{"compound": "gaseous Ga2(NHtBu)2(NMe2)4", "system": "from the crystal structure (P21/c, Z = 2, primitive cell), Al-analogue packing assumed (hypothetical)", "method": "rev-vdW-DF2", "dipole moment [D]": 0.00, "average gallium–nitrogen bond length [angstrom]": 1.947}